Computed values

Task: estimate the r2SCAN+rVV10 result for a neutral potassium vacancy defect (Vac_K) (6-fold site) in K2SnSe3 (space group P-1) (36-atom cell, from the pure elements) (remark: doubtful: it includes the strain energy of another functional's geometry).
Answer: defect formation energy 4.0 eV